First-principles data

| formula | case | method | remark | result |
|---|---|---|---|---|
| aqueous cleavage of the Si-N bond of SiF3-NHSiH3 (a cluster model of silicon nitride) by water (helped by acetic acid) | 3 extra explicit H2O, [etchant] = 1 M, associative pathway | LC-ωPBE-D3(BJ)/SMD//B3LYP-D4 | this method missed its lab check | Gibbs free energy of the reactant complex relative to the separated reactants at 25 °C 21.8 kJ/mol; free energy of intermediate 1 (adduct) at 25 °C with respect to the separated reactants 2.6 kJ/mol; Gibbs energy ΔG of the 2nd intermediate (addition complex) relative to the infinitely separated reactants at 25 °C 5.9 kJ/mol; ΔG(separated reactants → TS3) at 25 °C with 2 H transfers in TS3 16.0 kJ/mol; Int3 adduct free energy vs. free reactants (25 °C) -17.8 kJ/mol; G(product complex) − G(separated reactants) at 25 °C -48.2 kJ/mol |
| cleavage of the Si–Si bond in the Si cluster model Si(OH)₂F-SiH₃ by HF in water | 3 extra explicit H2O, [etchant] = 1 M, associative pathway | DLPNO-CCSD(T)/CBS//B3LYP-D4 plus ωB97M-V/SMD solvation | this method missed its lab check | Gibbs free energy of the reactant complex relative to the separated reactants at 25 °C 24.6 kJ/mol; relative Gibbs free energy of TS1 (Si-F bond forming and 2 H transfers, 25 °C, separated reactants set to zero) 46.3 kJ/mol; G(adduct intermediate) − G(separated reactants) at 25 °C 31.3 kJ/mol; ΔG‡ of TS2 for Si–Si scission with 3 H transfers at 25 °C, measured from the separated reactants 92.7 kJ/mol; G(product complex) − G(separated reactants) at 25 °C -116.1 kJ/mol |
| water-induced Ga–P bond scission in aqueous Ga(OH)₂(H₂O)-PH₂ (a molecular model of GaP) | +4 explicit H2O, pure H2O, hydrolysis | r2SCAN-D4/SMD//B3LYP-D4 | this method missed its lab check; includes the metal's uptake of water; the metal may hold too few waters | Gibbs free energy of the reactant complex relative to the separated reactants at 25 °C -22.6 kJ/mol; Gibbs energy of the first transition state relative to the separated reactants (2 H transfers, 25 °C) 36.5 kJ/mol; ΔG(separated reactants → intermediate) at 25 °C (bond intact, no new groups on the metal other than aqua ligands) -1.3 kJ/mol; G(product complex) − G(separated reactants) at 25 °C -20.4 kJ/mol |
| Si–O scission in SiH₃-OH by H₃PO₄(aq) | 3 extra explicit H2O, [etchant] = 1 M, associative pathway | ωB97M-V/C-PCM//B3LYP-D4 | this method missed its lab check | Gibbs free energy of the reactant complex relative to the separated reactants at 25 °C 11.0 kJ/mol; relative Gibbs free energy of TS1 (Si-O bond forming and 2 H transfers, 25 °C, separated reactants set to zero) 63.7 kJ/mol; G(adduct intermediate) − G(separated reactants) at 25 °C 21.2 kJ/mol; G(product complex) − G(separated reactants) at 25 °C 3.8 kJ/mol |
| aqueous cleavage of the Sn-O bond of Sn(OH)3-OGa(OH)2(H2O) (a cluster model of an oxide of In, Ga, Zn or Sn, such as IGZO or ITO) by HF2⁻ | with 3 extra explicit water molecules and 1 M etchant, route where the new group first attaches to the metal | PBE0-D3(BJ)/SMD//B3LYP-D4 | this method missed its lab check; includes the metal's uptake of water; the metal may hold too few waters; forms with a further bridge, which can be much lower, were left out | Gibbs free energy of the reactant complex relative to the separated reactants at 25 °C -53.1 kJ/mol; Gibbs free energy of the first transition state (Sn-F bond formation) relative to the separated reactants at 25 °C -10.8 kJ/mol; ΔG(INT) relative to isolated reactants (bond unbroken, new metal-bound group other than H₂O, T = 25 °C) -77.6 kJ/mol; Gibbs free energy of TS2 (Sn–O bond cleavage) relative to the separated reactants at 25 °C -38.1 kJ/mol; G(product complex) − G(separated reactants) at 25 °C -87.6 kJ/mol |
| the aqueous cleavage of the Ga-O bond of Ga(OH)2(H2O)-OIn(OH)2(H2O) (a cluster model of an oxide of In, Ga, Zn or Sn, such as IGZO or ITO) by HF | 3 further explicit waters, etchant at 1 mol/L, a path on which the metal first binds the new group | ωB97M-V/C-PCM//B3LYP-D4 | this method missed its lab check; includes the metal's uptake of water; the metal may hold too few waters; forms with a further bridge, which can be much lower, were left out | Gibbs free energy of the reactant complex relative to the separated reactants at 25 °C -82.9 kJ/mol; Gibbs free energy of the first transition state (Ga-F bond formation) relative to the separated reactants at 25 °C -52.7 kJ/mol; ΔG(INT) relative to isolated reactants (bond unbroken, new metal-bound group other than H₂O, T = 25 °C) -83.3 kJ/mol; Gibbs free energy of TS2 (Ga–O bond cleavage) relative to the separated reactants at 25 °C -57.8 kJ/mol; G(product complex) − G(separated reactants) at 25 °C -68.8 kJ/mol |
| aqueous Ge(GeH₃)(OH)₂-H + HF₂⁻ reaction (Ge–H scission in a cluster model of Ge) | 3 extra explicit H2O, [etchant] = 1 M, associative pathway | LC-ωPBE-D3(BJ)/SMD//B3LYP-D4 | this method missed its lab check | Gibbs free energy of the reactant complex relative to the separated reactants at 25 °C 24.4 kJ/mol; Gibbs free energy of the first transition state (Ge-F bond formation) relative to the separated reactants at 25 °C 53.8 kJ/mol; G(adduct intermediate) − G(separated reactants) at 25 °C 48.2 kJ/mol; ΔG_TS2 (Ge-H breaking + H transfer, T = 25 °C, relative to the free reactants) 122.4 kJ/mol; G(product complex) − G(separated reactants) at 25 °C 3.4 kJ/mol |
| aqueous cleavage of the Si-As bond of SiH2(OH)-AsH2 (a cluster model of arsenic-doped silicon) by HF | 3 extra explicit H2O, [etchant] = 1 M, associative pathway | LC-ωPBE-D3(BJ)/SMD//B3LYP-D4 | this method missed its lab check | Gibbs free energy of the reactant complex relative to the separated reactants at 25 °C 23.0 kJ/mol; relative Gibbs free energy of TS1 (Si-F bond forming and 2 H transfers, 25 °C, separated reactants set to zero) 52.6 kJ/mol; G(adduct intermediate) − G(separated reactants) at 25 °C 49.8 kJ/mol; free energy of the second transition state (Si–As bond breaking and 2 hydrogen transfers) with respect to the isolated reactants at 25 °C 54.4 kJ/mol; G(product complex) − G(separated reactants) at 25 °C -58.3 kJ/mol |
| aqueous cleavage of the Si-O bond of SiF-O at a corner of the cage Si4O6, whose other corners bear H (a cluster model of SiO2) by HF | 3 extra explicit H2O, [etchant] = 1 M, associative pathway | r2SCAN-D4/SMD//B3LYP-D4 | this method missed its lab check | Gibbs free energy of the reactant complex relative to the separated reactants at 25 °C 24.3 kJ/mol; Gibbs free energy of the first transition state (Si-F bond formation and H transfer) relative to the separated reactants at 25 °C 34.9 kJ/mol; G(adduct intermediate) − G(separated reactants) at 25 °C 1.5 kJ/mol; G_rel of transition state 2 (H transfer and Si–O bond rupture, 25 °C, zero at the isolated reactants) -0.6 kJ/mol; G(product complex) − G(separated reactants) at 25 °C -60.6 kJ/mol |
| the aqueous cleavage of the Si-F bond of Si(SiH3)3-F (a cluster model of silicon after a halogen's etch) by water | 3 further explicit waters, in pure water, associative path | PBE0-D3(BJ)/SMD//B3LYP-D4 | this method missed its lab check | Gibbs free energy of the reactant complex relative to the separated reactants at 25 °C 19.6 kJ/mol; G(adduct intermediate) − G(separated reactants) at 25 °C 70.4 kJ/mol; free energy of the second transition state (Si–F bond breaking and 2 hydrogen transfers) with respect to the isolated reactants at 25 °C 73.5 kJ/mol; G(product complex) − G(separated reactants) at 25 °C 18.5 kJ/mol |
| aqueous-phase hydrolysis of the Si-C linkage by H₃O⁺ in the Si(OH)₂F-CH₃ cluster representing a low-κ organosilicate dielectric | 3 extra explicit H2O, [etchant] = 1 M, associative pathway | ωB97M-V/C-PCM//B3LYP-D4 | this method missed its lab check; probably too high, as the hydronium must stay beside the bond | Gibbs free energy of the reactant complex relative to the separated reactants at 25 °C 33.3 kJ/mol; Gibbs free energy of the first transition state (Si-O bond formation) relative to the separated reactants at 25 °C 73.0 kJ/mol; G(adduct intermediate) − G(separated reactants) at 25 °C 70.4 kJ/mol; relative Gibbs energy of TS2 at 25 °C (Si-C cleavage and 2 H transfers, separated reactants = 0) 197.9 kJ/mol; G(product complex) − G(separated reactants) at 25 °C -41.3 kJ/mol |
| acid hydrolysis of the Si–N bond in the silicon nitride cluster model SiF₃-NH₂ by H₃O⁺ in aqueous solution | 3 extra explicit H2O, [etchant] = 1 M, associative pathway | PBE0-D3(BJ)/SMD//B3LYP-D4 | this method missed its lab check; probably too high, as the hydronium must stay beside the bond | Gibbs free energy of the reactant complex relative to the separated reactants at 25 °C 35.9 kJ/mol; Gibbs free energy of the first transition state (Si-O bond formation and H transfer) relative to the separated reactants at 25 °C 55.8 kJ/mol; free energy of intermediate 1 (adduct) at 25 °C with respect to the separated reactants 35.6 kJ/mol; Gibbs energy ΔG of the 2nd intermediate (addition complex) relative to the infinitely separated reactants at 25 °C -14.5 kJ/mol; Int3 adduct free energy vs. free reactants (25 °C) -28.1 kJ/mol; Gibbs energy of the fourth transition state relative to the separated reactants (Si-N breaks and 3 H transfers, 25 °C) 20.8 kJ/mol |